Calculated properties

1. substitutional Sn on the Al site at the Σ5(310)[001] symmetric tilt grain boundary of CsCl-type RuAl, GB solute coverage = 1.18 atoms nm⁻²: DFT-PBEsol (remark: not checked against measurements) segregation energy at the most favourable site relative to the corresponding bulk RuAl site, negative if bound -0.14 eV